Within B3LYP-D4/C-PCM, the intermediate in the aqueous oxidation of the Si-Si bond of Si(SiH3)2F-SiH3 (a cluster model of silicon) by H2O2 (3 further explicit waters, etchant at 1 mol/L, multistep oxidation; at this point: adduct) is found to have a distance between the central Si and the leaving Si of 2.360 Å, an interatomic distance between Si and O in the new bond of 1.939 Å and an entering group–reaction centre–leaving group bond angle of 86 °.
the first transition state in the aqueous cleavage of the Si-Si bond of Si(SiH3)2(OH)-SiH3 (a cluster model of silicon) by HO2⁻ (keeping its O-O bond) (3 further explicit waters, etchant at 1 mol/L, associative path; at this point: Si-O forms) was studied in B3LYP-D4/C-PCM, where its distance between the central Si and the leaving Si equals 2.352 Å, its modulus of the imaginary frequency ω_i equals 88 cm-1, its d(Si–O) of the forming bond equals 2.301 Å and its angle between the forming bond and the leaving-group bond equals 82 °.
Within B3LYP-D4/C-PCM, the first transition state in the aqueous cleavage of the Si-Si bond of Si(OSiH3)(SiH3)2-SiH3 (a cluster model of silicon under its native oxide) by F⁻ (3 further explicit waters, etchant at 1 mol/L, associative path; at this point: Si-F forms) is found to have a distance between the central Si and the leaving Si of 2.347 Å, a modulus of the imaginary frequency ω_i of 78 cm-1, a d(Si–F) of the forming bond of 2.211 Å and an angle between the forming bond and the leaving-group bond of 81 °.
the first transition state in the aqueous cleavage of the Si-Si bond of Si(OSiH3)(SiH3)2-SiH3 (a cluster model of silicon under its native oxide) by OH⁻ (3 further explicit waters, etchant at 1 mol/L, associative path; at this point: Si-O forms and H transfer) was studied in B3LYP-D4/C-PCM, where its distance between the central Si and the leaving Si equals 2.346 Å, its modulus of the imaginary frequency ω_i equals 430 cm-1, its d(Si–O) of the forming bond equals 2.682 Å and its angle between the forming bond and the leaving-group bond equals 73 °.
the second transition state in the aqueous cleavage of the Si-Si bond of Si(OH)3-SiH3 (a cluster model of silicon) by HF2⁻ (no further explicit waters, etchant at 1 mol/L, associative path; at this point: Si-Si breaks and 2 H transfers) was studied in B3LYP-D4/C-PCM, where its distance between the central Si and the leaving Si equals 3.339 Å and its modulus of the imaginary frequency ω_i equals 88 cm-1.
the first intermediate in the aqueous cleavage of the Si-Si bond of Si(OH)-Si across the dimer of a nine-atom cage cut from Si(100) and capped with H (a cluster model of silicon) by HF (3 further explicit waters, etchant at 1 mol/L, associative path; at this point: adduct) was studied in B3LYP-D4/C-PCM, where its distance between the central Si and the leaving Si equals 2.389 Å, its interatomic distance between Si and F in the new bond equals 1.879 Å and its entering group–reaction centre–leaving group bond angle equals 86 °.
the first transition state in the aqueous cleavage of the Si-Si bond of Si(OH)3-SiH3 (a cluster model of silicon) by OH⁻ (4 further explicit waters, etchant at 1 mol/L, associative path; at this point: Si-O forms) was studied in B3LYP-D4/C-PCM, where its distance between the central Si and the leaving Si equals 2.333 Å, its modulus of the imaginary frequency ω_i equals 146 cm-1, its d(Si–O) of the forming bond equals 2.406 Å and its angle between the forming bond and the leaving-group bond equals 77 °.
the first transition state in the aqueous cleavage of the Si-Si bond of Si(OH)3-SiH3 (a cluster model of silicon) by HF (6 further explicit waters, etchant at 1 mol/L, associative path; at this point: Si-F forms) was studied in B3LYP-D4/C-PCM, where its distance between the central Si and the leaving Si equals 2.333 Å, its modulus of the imaginary frequency ω_i equals 110 cm-1, its d(Si–F) of the forming bond equals 2.151 Å and its angle between the forming bond and the leaving-group bond equals 78 °.
Within B3LYP-D4/C-PCM, the second intermediate in the aqueous cleavage of the Si-Si bond of SiH(OH)-SiH2 in the ring SiH(OH)(SiH2)4 (a cluster model of amorphous silicon) by HF (3 further explicit waters, etchant at 1 mol/L, associative path; at this point: with the bond broken and a new group on the center) is found to have a distance between the central Si and the leaving Si of 4.317 Å, an interatomic distance between Si and F in the new bond of 1.647 Å and an entering group–reaction centre–leaving group bond angle of 112 °.
the second intermediate in the aqueous cleavage of the Si-Si bond of SiH2(OH)-Si(GeH3)3 (a cluster model of SiGe) by OH⁻ (3 further explicit waters, etchant at 1 mol/L, associative path; at this point: with the bond broken and a new group on the center) was studied in B3LYP-D4/C-PCM, where its distance between the central Si and the leaving Si equals 4.137 Å.
the third intermediate in the aqueous cleavage of the Si-Si bond of Si(OSiH3)3-SiH3 (a cluster model of silicon under its native oxide) by water (3 further explicit waters, in pure water, associative path; at this point: with the bond broken and a new group on the center) was studied in B3LYP-D4/C-PCM, where its distance between the central Si and the leaving Si equals 4.112 Å.
the third transition state in the aqueous cleavage of the Si-Si bond of Si(SiH3)F2-SiH3 (a cluster model of silicon) by NH3 (3 further explicit waters, etchant at 1 mol/L, associative path; at this point: 2 H transfers) was studied in B3LYP-D4/C-PCM, where its distance between the central Si and the leaving Si equals 5.344 Å and its modulus of the imaginary frequency ω_i equals 745 cm-1.
Within B3LYP-D4/C-PCM, the intermediate in the aqueous oxidation of the Si-Si bond of Si(SiH3)(OH)2-SiH3 (a cluster model of silicon) by H2O2 with HF (3 further explicit waters, etchant at 1 mol/L, its parts already together, multistep oxidation; at this point: adduct) is found to have a distance between the central Si and the leaving Si of 2.373 Å.
the oxidative addition IrCl(CO)2(g) + Si2H6(g) → Ir(SiH3)2Cl(CO)2(g) was studied in ωB97X-D3(BJ), where its silicon–silicon distance for the ruptured bond in the reaction product equals 2.91 Å, its product Mayer bond order (MBO) for the broken Si–Si bond equals 0.23, its length of the new iridium–silicon bond in the reaction product equals 2.35 Å, its MBO(Ir–Si) for the new bond in the product equals 0.88 and its partial charge on the product's iridium atom (Hirshfeld scheme) equals 0.02 e.
Within B3LYP-D4/C-PCM, the first transition state in the aqueous oxidation of the Si-Si bond of Si(SiH3)F2-SiH3 (a cluster model of silicon) by H2O2 with NH3 (3 further explicit waters, etchant at 1 mol/L, its parts already together, multistep oxidation; at this point: Si-O forms and H transfer) is found to have a distance between the central Si and the leaving Si of 2.344 Å, a modulus of the imaginary frequency ω_i of 141 cm-1, a d(Si–O) of the forming bond of 2.301 Å and an angle between the forming bond and the leaving-group bond of 82 °.
SiH2(OH)–SiH3 in an aqueous environment (reactant, before attack at the bond written as a dash) was studied in B3LYP-D4/C-PCM, where its distance between the central Si and the leaving Si equals 2.346 Å.
the second transition state in the aqueous cleavage of the Si-Si bond of SiF-Si across the dimer of a nine-atom cage cut from Si(100) and capped with H (a cluster model of silicon) by OH⁻ (3 further explicit waters, etchant at 1 mol/L, associative path; at this point: Si-Si breaks) was studied in B3LYP-D4/C-PCM, where its distance between the central Si and the leaving Si equals 3.190 Å and its modulus of the imaginary frequency ω_i equals 49 cm-1.
the second intermediate in the aqueous cleavage of the Si-Si bond of SiH3-SiH3 (a cluster model of silicon) by HO2⁻ (keeping its O-O bond) (3 further explicit waters, etchant at 1 mol/L, associative path; at this point: with the bond broken and a new group on the center) was studied in B3LYP-D4/C-PCM, where its distance between the central Si and the leaving Si equals 4.747 Å, its interatomic distance between Si and O in the new bond equals 1.689 Å and its entering group–reaction centre–leaving group bond angle equals 45 °.
the first transition state in the aqueous cleavage of the Si-Si bond of Si(SiH3)2(OH)-SiH3 (a cluster model of silicon) by F⁻ with NH4⁺ (3 further explicit waters, etchant at 1 mol/L, its parts already together, associative path; at this point: Si-F forms) was studied in B3LYP-D4/C-PCM, where its distance between the central Si and the leaving Si equals 2.387 Å, its modulus of the imaginary frequency ω_i equals 88 cm-1, its d(Si–F) of the forming bond equals 2.201 Å and its angle between the forming bond and the leaving-group bond equals 180 °.
Within B3LYP-D4/C-PCM, the third transition state in the aqueous oxidation of the Si-Si bond of SiH2(OH)-SiH2PH2 (a cluster model of phosphorus-doped silicon) by H2O2 (3 further explicit waters, etchant at 1 mol/L, multistep oxidation; at this point: Si-O forms, Si-Si breaks, O-O breaks and 3 H transfers) is found to have a distance between the central Si and the leaving Si of 2.443 Å and a modulus of the imaginary frequency ω_i of 374 cm-1.
the second transition state in the aqueous cleavage of the Si-Si bond of SiH2(SiH3)-SiH3 (a cluster model of silicon) by OH⁻ (3 further explicit waters, etchant at 1 mol/L, associative path; at this point: Si-Si breaks) was studied in B3LYP-D4/C-PCM, where its distance between the central Si and the leaving Si equals 2.718 Å and its modulus of the imaginary frequency ω_i equals 112 cm-1.
the intermediate in the aqueous oxidation of the Si-Si bond of Si(OH)F-Si on an edge of a ten-atom cage cut from silicon and capped with H, as on a (100) face (a cluster model of silicon) by H2O2 (3 further explicit waters, etchant at 1 mol/L, multistep oxidation; at this point: adduct) was studied in B3LYP-D4/C-PCM, where its distance between the central Si and the leaving Si equals 2.372 Å.
Within B3LYP-D4/C-PCM, the second transition state in the aqueous oxidation of the Si-Si bond of SiH-Si across the dimer of a nine-atom cage cut from Si(100) and capped with H (a cluster model of silicon) by HO2⁻ (3 further explicit waters, etchant at 1 mol/L, multistep oxidation; at this point: Si-O forms, Si-Si breaks and O-O breaks) is found to have a distance between the central Si and the leaving Si of 2.587 Å, a modulus of the imaginary frequency ω_i of 391 cm-1, a d(Si–O) of the forming bond of 2.605 Å and an angle between the forming bond and the leaving-group bond of 40 °.
the first transition state in the aqueous oxidation of the Si-Si bond of SiH2(OH)-Si(SiH3)(GeH3)2 (a cluster model of SiGe) by peracetic acid (3 further explicit waters, etchant at 1 mol/L, multistep oxidation; at this point: Si-O forms and H transfer) was studied in B3LYP-D4/C-PCM, where its distance between the central Si and the leaving Si equals 2.369 Å, its modulus of the imaginary frequency ω_i equals 167 cm-1, its d(Si–O) of the forming bond equals 1.930 Å and its angle between the forming bond and the leaving-group bond equals 93 °.